First-principles data

Formula & Space group & System & Theory & Result \\
\hline
monoclinic WP$_{2}$ & - & +1.2% strain applied along the [001] axis & PET-MAD-S 1.6 (machine-learned potential) & strain energy 1.655 meV/atom; uniaxial stress σ (positive in tension) 3.048 GPa \\
marcasite-type RuTe$_{2}$ & Pnnm & +3.6% strain along the [100] axis, no transverse cell relaxation & TPSS & strain energy 15.16 meV/atom; uniaxial stress σ (positive in tension) 5.660 GPa \\
Y2GeO5 & C2/c & +1.2% biaxial strain in the (100) plane & DFT-PBEsol & strain energy 1.250 meV/atom; average in-plane stress (tensile positive) 1.455 GPa \\
IrWO5 & Amm2 & -2% uniaxial strain along [010] & PET-MAD-S 1.6 (machine-learned potential) & strain energy 6.050 meV/atom; uniaxial stress σ (positive in tension) -7.509 GPa \\
cubic Ge$_{3}$N$_{4}$ & I$\bar{4}$3d & -2.25% biaxial (110) strain at constant perpendicular cell length & MACE-MPA-0 (machine-learned potential) & strain energy 16.66 meV/atom; average in-plane stress (tensile positive) -10.50 GPa \\
rhombohedral FeRuBi$_{2}$O$_{6}$ & R3 & (0001) biaxial strain, ε = -1% & PET-OMat-S (machine-learned potential) & strain energy 1.792 meV/atom; average in-plane stress (tensile positive) -2.145 GPa \\
Hf2TiNb2N5 & Immm & +1.5% biaxial strain in the (010) plane & MACE-MPA-0 (machine-learned potential) & strain energy 7.148 meV/atom; average in-plane stress (tensile positive) 6.682 GPa \\
InGaP2 & P3m1 & -1% uniaxial strain along [0001] & GFN1-xTB (tight binding) & strain energy 0.969 meV/atom; uniaxial stress σ (positive in tension) -1.271 GPa \\
Li4NCl & R-3m & -2% biaxial strain in the (0001) plane & DFT-PBEsol & strain energy 4.329 meV/atom; average in-plane stress (tensile positive) -2.559 GPa \\
trigonal AlGa$_{5}$As$_{6}$ & P3m1 & +1.6% strain along the [1$\bar{1}$00] axis, no transverse cell relaxation & GFN1-xTB (tight binding) & strain energy 1.710 meV/atom; uniaxial stress σ (positive in tension) 1.502 GPa \\
orthorhombic NbZrHf$_{2}$O$_{8}$ & Pmm2 & -1.2% strain applied along the [001] axis & MACE-MPA-0 (machine-learned potential) & strain energy 1.527 meV/atom; uniaxial stress σ (positive in tension) -3.671 GPa \\
monoclinic Zr$_{7}$C$_{3}$N$_{4}$ & C2/m & (001) biaxial strain, ε = -0.8% & MACE-MPA-0 (machine-learned potential) & strain energy 2.782 meV/atom; average in-plane stress (tensile positive) -4.477 GPa \\